{"compound": "LaYAl2O6", "space_group": "Imm2", "system": "neutral V_Y, 40-atom host supercell, chemical potentials taken from the elemental phases", "method": "DFT (r2SCAN)", "formation enthalpy [eV]": 13.2}
{"compound": "MnFePd3Ni3", "space_group": "P4mm", "system": "neutral Ni_Mn, 32-atom host supercell, chemical potentials taken from the elemental phases", "method": "MACE-MPA-0 (machine-learned potential)", "formation enthalpy [eV]": 0.8}
{"compound": "MoGeO4", "space_group": "I4_1md", "system": "neutral Ge_Mo, 24-atom host supercell, chemical potentials taken from the elemental phases", "method": "DFT (PBEsol)", "remark": "doubtful", "formation enthalpy [eV]": 0.5}
{"compound": "Ta2W3Mo2", "space_group": "C2/m", "system": "neutral V_W (next to 2 Mo, 4 Ta and 2 W), 28-atom host supercell, chemical potentials taken from the elemental phases", "method": "DFT (PBEsol)", "remark": "doubtful", "formation enthalpy [eV]": 3.7}